First-principles data

crystal, symmetry, system, method, remark, result
In3 Pu1, Pm-3m, "(110)-oriented surface, 2 In termination above PuIn", r2SCAN, -, work function 4.03 eV
antiferroelectric NaCN, Pmmn, "(111)-oriented surface, N termination above Na", r2SCAN, -, tensile surface stress averaged over directions 0.0 N/m
N2 O1 Si2, Cmc21, molybdenum replacing silicon, r2SCAN with HSE06 band edges, further charges may be stable, zero phonon line (electron capture at charge +1) 4.08 eV; relaxation energy (electron capture at charge +1) 0.81 eV; mean phonon energy (electron capture at charge +1) 104 meV; lower bound on the Huang Rhys factor (electron capture at charge +1) 7.8; classical barrier to nonradiative capture (electron capture at charge +1) 3.27 eV; emission peak if radiative (electron capture at charge +1) 3.26 eV
Cd4Te2SeS, I-42m, Se vacancy, r2SCAN+rVV10 with HSE06 band edges, further charges may be stable, transition level above valence band (+2/0) 0.89 eV; transition level below conduction band (+2/0) 0.48 eV